r2SCAN meta-GGA predicts that a (101)-oriented surface of TaMo8Fe (P4/m) has a work function of 3.78 eV.
r2SCAN meta-GGA gives a (11-20)-oriented surface of Sc4Hf2Tc3Al3 (P-3m1) a work function of 4.05 eV.
DFT (PBEsol) gives the (110) surface of NiGa2 (Fm-3m) (no spin) a work function of 4.65 eV.
r2SCAN meta-GGA predicts that the (10-14) surface of MgAl3 (R-3m) has a work function of 3.81 eV.